Calculated properties

When GaCaGe in P6<sub>3</sub>/mmc, hexagonal is calculated with r²SCAN, for the best-conducting or the mean polarisation (remark: above a zero of ε1 at 0.55 eV that is too damped to count), the lowest plasmon resonance energy (max-conductivity or avg. polarization) is 13.74 eV.